Calculated properties

Q: What does CAM-B3LYP give for Al₂Ga₂Sb₃As (P3m1, no. 156)?
A: The strong-absorption onset (α = 10 μm⁻¹) is 4.542 eV, the reflectance (589 nm) is 22.52 %, the RI at 589 nm is 2.806, the extinction coefficient κ (λ = 589 nm) is 0.000, the RI at 193 nm is 3.748 and the extinction coefficient κ (λ = 193 nm) is 3.030.

Q: What does MN12-SX give for Sr3GeO (Pnma) (at 4 GPa) (remark: doubtful: the k-mesh, or the interpolation on it, may be too coarse)?
A: The strong-absorption onset (α = 10 μm⁻¹) is 1.052 eV, the reflectance (589 nm) is 33.87 %, the RI at 589 nm is 3.461 and the extinction coefficient κ (λ = 589 nm) is 1.016.

Q: What does r2SCAN+D3(BJ) give for the yttrium chloride YCl₃ (Pmmn, no. 59)?
A: The strong-absorption onset (α = 10 μm⁻¹) is 4.895 eV, the reflectance (589 nm) is 9.604 %, the RI at 589 nm is 1.898, the extinction coefficient κ (λ = 589 nm) is 0.000, the RI at 193 nm is 2.153 and the extinction coefficient κ (λ = 193 nm) is 0.791.

Q: What does DD-r2SCANH give for CsCaSbCl6 (P312) (+0.5% biaxial strain in the (0001) plane)?
A: The strong-absorption onset (α = 10 μm⁻¹) is 5.990 eV, the reflectance (589 nm) is 6.450 %, the RI at 589 nm is 1.681, the extinction coefficient κ (λ = 589 nm) is 0.000, the RI at 193 nm is 1.771 and the extinction coefficient κ (λ = 193 nm) is 1.997.

Q: What does HLE17 give for CaAsO₃ (R-3, no. 148)?
A: The strong-absorption onset (α = 10 μm⁻¹) is 2.327 eV, the reflectance (589 nm) is 23.75 %, the RI at 589 nm is 2.901, the extinction coefficient κ (λ = 589 nm) is 0.040, the RI at 193 nm is 2.299 and the extinction coefficient κ (λ = 193 nm) is 0.968.

Q: What does DFT-HSE06 give for Sr2Ti3O8 (C2/m)?
A: The strong-absorption onset (α = 10 μm⁻¹) is 4.871 eV, the reflectance (589 nm) is 12.35 %, the RI at 589 nm is 2.084, the extinction coefficient κ (λ = 589 nm) is 0.000, the RI at 193 nm is 2.022 and the extinction coefficient κ (λ = 193 nm) is 0.936.

Task: estimate the DFT-PBEsol result for Sn₃GeO₈ (Immm, no. 71) ((001) plane strained biaxially by -2.4%, remaining dimensions unchanged).
Answer: strong-absorption onset (α = 10 μm⁻¹) 3.838 eV, reflectance (589 nm) 14.04 %, RI at 589 nm 2.198, extinction coefficient κ (λ = 589 nm) 0.016, RI at 193 nm 2.364 and extinction coefficient κ (λ = 193 nm) 0.633

Q: What does DFT-PBEsol give for the zinc lutetium aluminum selenide ZnLuAlSe₄ (I-4, no. 82) (at 2 gigapascals)?
A: The strong-absorption onset (α = 10 μm⁻¹) is 2.655 eV, the reflectance (589 nm) is 31.92 %, the RI at 589 nm is 3.597, the extinction coefficient κ (λ = 589 nm) is 0.031, the RI at 193 nm is 1.706 and the extinction coefficient κ (λ = 193 nm) is 2.136.

Q: What does rev-vdW-DF2 give for skippenite (Bi2Se2Te) (R-3m) (+3.6% uniaxial strain along [0001], other dimensions held)?
A: The strong-absorption onset (α = 10 μm⁻¹) is 1.196 eV, the reflectance (589 nm) is 64.06 %, the RI at 589 nm is 5.382, the extinction coefficient κ (λ = 589 nm) is 4.377, the RI at 193 nm is 1.091 and the extinction coefficient κ (λ = 193 nm) is 1.095.

Q: What does DFT-HSE06 give for the potassium copper gold bromide K₂CuAuBr₆ (I4/mmm, no. 139)?
A: The strong-absorption onset (α = 10 μm⁻¹) is 0.840 eV, the RI at 589 nm is 1.244, the extinction coefficient κ (λ = 589 nm) is 1.544, the RI at 193 nm is 1.848 and the extinction coefficient κ (λ = 193 nm) is 0.355.

Q: What does DFT-HSE06 give for Cu₂ZnSiSSe₃ (Cm, no. 8)?
A: The strong-absorption onset (α = 10 μm⁻¹) is 2.884 eV, the reflectance (589 nm) is 24.17 %, the RI at 589 nm is 2.924, the extinction coefficient κ (λ = 589 nm) is 0.163, the RI at 193 nm is 2.506 and the extinction coefficient κ (λ = 193 nm) is 1.618.

Q: What does DFT-PBEsol give for Ge₂TeS₃ (C2, no. 5)?
A: The strong-absorption onset (α = 10 μm⁻¹) is 2.034 eV, the reflectance (589 nm) is 34.05 %, the RI at 589 nm is 3.697, the extinction coefficient κ (λ = 589 nm) is 0.600, the RI at 193 nm is 1.954 and the extinction coefficient κ (λ = 193 nm) is 1.918.

Q: What does DFT-PBEsol give for Ga₄PAsSb₂ (Amm2, no. 38) (at 1.5 gigapascals)?
A: The strong-absorption onset (α = 10 μm⁻¹) is 1.527 eV, the reflectance (589 nm) is 41.26 %, the RI at 589 nm is 4.267, the extinction coefficient κ (λ = 589 nm) is 1.148, the RI at 193 nm is 0.932 and the extinction coefficient κ (λ = 193 nm) is 2.526.

Task: estimate the GW (G0W0 from r2SCAN) result for SrCaSe4 (P4/nbm).
Answer: strong-absorption onset (α = 10 μm⁻¹) 3.572 eV, reflectance (589 nm) 19.07 %, RI at 589 nm 2.550, extinction coefficient κ (λ = 589 nm) 0.000, RI at 193 nm 2.361 and extinction coefficient κ (λ = 193 nm) 1.425

Task: estimate the DFT-r2SCAN result for the titanium hafnium oxide Ti₂Hf₂O₇ (C2/m, no. 12).
Answer: strong-absorption onset (α = 10 μm⁻¹) 4.784 eV, reflectance (589 nm) 11.68 %, RI at 589 nm 2.036, extinction coefficient κ (λ = 589 nm) 0.061, RI at 193 nm 2.451 and extinction coefficient κ (λ = 193 nm) 0.925

Task: estimate the HSE06+D3 result for the scandium niobium fluoride ScNbF₈ (Amm2, no. 38).
Answer: strong-absorption onset (α = 10 μm⁻¹) 7.269 eV, reflectance (589 nm) 5.117 %, RI at 589 nm 1.585, extinction coefficient κ (λ = 589 nm) 0.000, RI at 193 nm 1.813 and extinction coefficient κ (λ = 193 nm) 0.001